Calculated properties

MgZrBi₂ [No. 166], +0.5% uniaxial strain parallel to [0001]; DFT-LDA; near-Fermi-level density of states (DOS, window half-width ≈ 0.2 eV) 0.454 states/eV per atom; ⟨v_F⟩ 4.765 10⁵ m/s